DFT results

B diffusion along the Σ7 (321)[-111] symmetric tilt grain boundary in bcc Mo; DFT (PBEsol) (remark: the same calculation in r2SCAN missed its lab check); migration activation energy E$_m$ of the B interstitial along [$\bar{1}$11] 0.78 eV; migration activation energy E$_m$ of the B interstitial along [1$\bar{4}$5] 3.48 eV
B diffusion along the Σ5 (001) twist grain boundary in fcc Ir; RPBE (remark: the same calculation in r2SCAN missed its lab check); migration activation energy E$_m$ of the B interstitial along [$\bar{1}$30] 1.65 eV